PET-OMat-S (machine-learned potential) run on PtCu2Al2 (C2/m, monoclinic), (001) surface plane, 13.4 Å slab finished: surface formation energy = 1.51 J/m²
LDA run on ZrOS (P213), (001) surface, 11.3 Å film finished: EA = 3.06 eV
HSE06 run on MnMoO4 (P2/c, monoclinic) (remark: not the ground state) finished: magnetic moment per atom = 0.50 μB/atom
r²SCAN run on Si4C3Ge (Amm2, orthorhombic), neutral antisite Ge on the C sublattice (GeC) (site 2 of 2), periodic cell with 32 atoms finished: density of states within about 0.4 eV of the Fermi energy = 0.113 states/eV per atom